We ran WC on a (100) slab of orthorhombic PbO2 (Pnma, No. 62) (8.1-Å-thick slab) and found that its density of states within about 0.2 eV of the Fermi energy is 0.235 states/eV per atom. When the (10-10) surface of V3Cr3Ge2 (R32) (5.6 Å film) is calculated with DFT-PBEsol (remark: doubtful), the density of states within about 0.2 eV of the Fermi energy is 1.065 states/eV per atom, the degree of spin polarisation around EF is -3.14 % and the largest atomic spin magnetic moment is 2.169 μ_B.